Q: What does r²SCAN give for Mg6IrZn12 [R-3]?
A: The average net Bader charge per Mg atom is 1.56 e, the average net Bader charge per Ir atom is -2.55 e and the average net Bader charge per Zn atom is -0.57 e.

Q: What does r²SCAN give for Rh3Zn2Si2 [R-3m]?
A: The ε$_2$^inter(3 eV) is 7.4 and the ε$_2$^inter(5 eV) is 8.2.

Q: What does r2SCAN shifted to the HSE06 gap give for MgCdNp2O8 [Cmmm]?
A: The long-wavelength refractive index is 2.14, the electronic contribution to the dielectric constant is 4.56, the real refractive index (589 nm) is 2.20, the long-wavelength birefringence is 0.318, the Δn at 589 nm is 0.362 and the Abbe number V$_d$ is 22.

Q: What does r²SCAN give for trigonal Ga$_2$Ir$_2$LaSr [P-3m1]?
A: The ω$_p$ is 4.22 eV, the Fermi velocity v$_F$ (rms) is 5.02 ×10⁵ m/s, the ρλ is 15.3 ×10⁻¹⁶ Ω m², the minimum plasma energy ħω_p is 2.99 eV, the maximum plasma frequency is 4.72 eV and the ρλ product along the best axis is 12.6 ×10⁻¹⁶ Ω m².

Task: estimate the r²SCAN result for Ta4MnPt5 [P4/mmm].
Answer: density of states at the Fermi level 0.35 per eV per atom

Task: estimate the r²SCAN result for monoclinic Pt$_5$Pd$_5$Mo$_2$ [C2/m].
Answer: reflectivity (450 nm) 70 %, reflectivity (550 nm) 71 %, reflectivity (633 nm) 71 % and reflectivity (650 nm) 71 %

Q: What does r²SCAN give for orthorhombic MnMg$_2$N$_3$ [Cmc2$_1$]?
A: The net magnetic moment μ is 0.00 μ_B/atom.

Task: estimate the r2SCAN+U result for Cs2GaNpBr6 [C2/m].
Answer: calculated E$_{gap}$ 2.55 eV

Task: estimate the HSE06 result for tetragonal ZnRb$_5$O$_2$Te [P4/mmm].
Answer: calculated E$_{gap}$ 0.00 eV

Task: estimate the r2SCAN+rVV10 result for Sn6PSe3S2 [C2/m].
Answer: volume-normalised absorption cross-section of a small spherical particle in water over 400–700 nm 8.4 μm²/μm³ and volume-normalised absorption cross-section of a small spherical particle in water over 700–1350 nm 2.6 μm²/μm³

Task: estimate the r²SCAN result for orthorhombic Zn$_2$MgBa [Pnma].
Answer: ΔH$_f$ -0.16 eV atom⁻¹

Q: What does r2SCAN+U+rVV10 shifted to the HSE06 gap give for orthorhombic NH$_6$VP$_2$O$_6$ [Cmc2$_1$]?
A: The photon energy at which the direct absorption coefficient reaches 1 μm⁻¹ is 3.37 eV, the calculated optical absorption onset relative to E$_g$ is 0.07 eV, the photon energy at which the direct absorption coefficient reaches 10 μm⁻¹ is 5.28 eV, the α$_{direct}$ at λ = 589 nm is 0.00 per μm and the ideal PCE at 0.5 μm absorber thickness (direct transitions only) is 1.1 %.

Q: What does HSE06 give for monoclinic FeLiF$_5$ [C2/c]?
A: The calculated E$_{gap}$ is 3.19 eV.

Task: estimate the r²SCAN result for orthorhombic Ti$_3$C$_2$N [Immm].
Answer: shear modulus μ 214 GPa, elastic modulus (E) 510 GPa, Poisson's ratio 0.19, mass per unit volume 5.08 g/cc, bulk modulus 276 GPa and universal anisotropic index 0.00

Q: What does r²SCAN give for tetragonal Ga$_2$ZnCu$_4$Ti [P4/mmm]?
A: The reflectivity (450 nm) is 55 %, the reflectivity (550 nm) is 58 %, the reflectivity (633 nm) is 58 % and the reflectivity (650 nm) is 58 %.

Task: estimate the r²SCAN result for tetragonal Al$_5$RuNi$_4$ [P4/mmm].
Answer: mean atomic volume 12.1 Å³ per atom

Task: estimate the r²SCAN result for monoclinic CoNb$_2$Ge [P2$_1$/m].
Answer: mean atomic volume 15.6 Å³ per atom

Task: estimate the r²SCAN result for orthorhombic Al$_5$TiZr$_6$ [Immm].
Answer: Zr 4d partial density of states at the Fermi level per eV per Zr atom 0.92, Ti 3d partial density of states at the Fermi level per eV per Ti atom 0.97 and Al 3p partial density of states at the Fermi level per eV per Al atom 0.23

Task: estimate the r²SCAN result for cubic AlRhNiHf [F-43m].
Answer: ω$_p$ 1.98 eV, Fermi velocity v$_F$ (rms) 2.58 ×10⁵ m/s and ρλ 35.0 ×10⁻¹⁶ Ω m²

Task: estimate the r²SCAN result for rhombohedral IrNaCs$_3$O$_6$ [R-3c].
Answer: bandgap pressure coefficient α$_P$ -11.5 meV/GPa, calculated hydrostatic deformation potential of the gap (dE_g/dlnV) 0.43 eV, calculated V(∂E$_g$^dir/∂V) 0.26 eV, logarithmic derivative of the magnetic moment with respect to volume 0.45 and bulk modulus 37.6 GPa

Q: What does r2SCAN+rVV10 give for monoclinic Nb$_2$Rb$_2$P$_2$S$_{11}$ [P2$_1$/m]?
A: The elastic stiffness C46 is -0.4 GPa.

Q: What does r²SCAN give for tetragonal CoMnZrP$_2$ [I-4m2]?
A: The P-site V$_{zz}$ is 4.71 ×10²¹ V/m² and the EFG asymmetry parameter η at the P site is 0.59.

Q: What does r²SCAN give for hexagonal Rh$_3$LaGe$_2$ [P6/mmm]?
A: The elastic stiffness C11 is 271 GPa, the elastic stiffness C12 is 82.9 GPa, the elastic stiffness C13 is 112 GPa, the elastic stiffness C33 is 330 GPa and the elastic stiffness C44 is 78.8 GPa.

Q: What does r²SCAN give for KZn2AsH2 [P21/m]?
A: The electron effective mass m$_n$* (density of states) is 1.5 mₑ, the conduction-band effective DOS at 300 K is 4.8e+19 cm⁻³, the energy difference between the first and second conduction bands is 0.59 eV, the m$_h$* is 1.4 mₑ, the DOS effective mass m*$_{DOS}$ (holes) is 2.2 mₑ and the N$_V$ (300 K) is 8e+19 cm⁻³.